Computed values

CrRh2Cu in P4/mmm / r2SCAN / formation energy from the elements: -0.06 eV atom⁻¹
SrAl2GeO6 in C2/c / r2SCAN / formation energy from the elements: -2.86 eV atom⁻¹
LaHfGa in P4/nmm / r2SCAN / formation energy from the elements: -0.40 eV atom⁻¹
MnCoC in P21/c / r2SCAN / formation energy from the elements: 0.09 eV atom⁻¹